AuI (P42/ncm) by GLLB-SC => electron effective mass 0.49 m_e
Ge2COS (Cc), (001) biaxial strain, ε = +1.5% by DFT-PBE => electron effective mass 0.37 m_e
Al2InGaO6 (R3), -1% biaxial strain in the (0001) plane by DFT-PBE => electron effective mass 0.30 m_e
Mg2SnGeO6 (R3) by DFT-PBEsol => electron effective mass 0.31 m_e
PbMgS2 (P3m1) by PBE+U => electron effective mass 0.50 m_e
YAl3N4 (C2/m) by DFT-PBEsol => electron effective mass 0.46 m_e
Al4P3N (P-43m) by DFT-PBEsol => electron effective mass 0.22 m_e
CdZnSi2O6 (R3), +2% [1-100] uniaxial strain by DFT-PBE => electron effective mass 0.31 m_e
PbTiO3 (Pm-3m) by DFT-PBE (remark: doubtful) => electron effective mass 0.70 m_e
CaHI, free-standing 2D crystal, in the unit cell of CaHBr by r2SCAN+D3(BJ)-ATM+SOC => electron effective mass 0.46 m_e
LiGaO2 (Pna21), +1% biaxial strain in (010), no Poisson relaxation by DFT-PBE => electron effective mass 0.40 m_e
Hf4Zr2SiGeO16 (P-4m2) by DFT-r2SCAN => electron effective mass 0.56 m_e